Calculated properties

compound, system, functional, remark, "change in ionisation energy from the bare film (from the bulk band edge, mean of both faces) [eV]"
"substrate-free ZrO2 film 8 cation layers thick, cut parallel to the (-101) plane of the monoclinic P21/c crystal", "H2O adsorbed on both faces, 5 per 35 Å² on each", one-shot HSE06 on r2SCAN+rVV10 orbitals and geometries, not checked against measurements; some molecules are loosely bound and turn easily; sensitive to the arrangement of H, -0.59
isolated slab with 8 metal-atom layers built from bulk antipolar Pbca HfO2 in the (201) orientation, "orientation given for a 10.0 × 5.2 × 5.0 Å bulk cell, each surface carrying 6 adsorbed H2O per 74 Å²", one-shot HSE06 on r2SCAN+rVV10 orbitals and geometries, not checked against measurements; some molecules are loosely bound and turn easily; sensitive to the arrangement of H, 0.27
a free-standing (101) film of 8 cation layers cut from polar orthorhombic (Pca21) Hf0.5Zr0.5O2, "polar axis c, Hf and Zr in alternate planes, with 3 HCl taken up on each face per 37 Å² cell", r2SCAN+rVV10, not checked against measurements; the bare film is only metastable; it may have no barrier to the lower form; sensitive to the arrangement of H; only metastable, 2.11
"freestanding (110)-oriented film of TiO2 in the α-PbO2 structure (Pbcn, 4 cation layers thick)", "orientation given for a 4.5 × 5.5 × 4.9 Å bulk cell, each surface carrying 2 adsorbed HF per 35 Å²", one-shot HSE06 on r2SCAN+rVV10 orbitals and geometries, not checked against measurements; sensitive to the arrangement of H, 0.60